PBEsol run on orthorhombic IrPtSi2 [Pmn21] finished: phonon-limited resistivity at 300 K = 26.2 μΩ cm
r2SCAN+rVV10+SOC run on rhombohedral Sn3Si5 [R3m], at 2 GPa finished: theoretical smallest direct gap = 0.190 eV
HSE06 run on LaRhH6 [R-3m] finished: formation energy = -0.58 eV per atom
TASK run on SrCaSi [P42/mmc] finished: hole mass (harmonic mean over directions) = 0.782 m_e
HSE06 run on orthorhombic Cd2Zn2STe3 [Pmm2] finished: theoretical smallest direct gap = 1.585 eV
HSE06 run on tetragonal Al4P2AsSb [I-4] finished: theoretical band gap = 1.84 eV
LDA run on rhombohedral Sr3LaY3O9 [R3] finished: volume = 16.0 Å³ per atom
HISS run on tetragonal RhAu [I41/amd] (remark: without LO-TO splitting) finished: highest zone-center phonon = 192 cm⁻¹
PBE0-1/3 run on tetragonal SiS2, (001) plane strained biaxially by +1.6% finished: theoretical band gap = 5.68 eV
PBEsol run on monoclinic FrBrCl [C2/m] finished: lattice constant a = 21.92 Å, lattice constant b = 4.841 Å, lattice constant c = 4.841 Å, density = 4.483 g/cm³, mean distance to the nearest neighbour = 2.894 Å, mean distance from Fr to its 5 nearest neighbours = 3.496 Å
LDA run on rhombohedral Nb2AlC [R3m] (remark: doubtful: it includes the strain energy of another functional's geometry) finished: formation energy = -0.57 eV per atom
PET-OMAD-S+D3(BJ) (machine-learned potential) run on rhombohedral GePTe3 [R-3], (0001) plane strained biaxially by +1.5% finished: volume = 25.7 Å³ per atom